Calculated properties

r²SCAN-D4/SMD//B3LYP-D4 run on water-induced Al–N bond scission in aqueous Al(OH)2(H2O)-NHAl(OH)2(H2O) (a molecular model of AlN), 3 further explicit waters, in pure water, hydrolysis (remark: this method missed its lab check; the change with temperature is unreliable; the metal has fewer neighbors than in many solids, so may react far more easily than its film; the metal may hold too few waters; ωB97M-V's barriers on metals are below measured ones; forms with a further bridge, which can be much lower, were left out) finished: log10 of the Eyring rate per bond in s⁻¹ (80 °C, in pure water) = 4.3, log10 of the Eyring rate per bond in s⁻¹ (160 °C, in pure water) = 5.1